{"formula": "MgGaSiAs₃", "sg": "P222₁", "xc": "r2SCAN+rVV10", "formation enthalpy [eV per atom]": -0.40}
{"formula": "Sc3ZrN4", "sg": "Pm-3m", "xc": "r²SCAN", "magnetic moment per atom [μB/atom]": 0.00}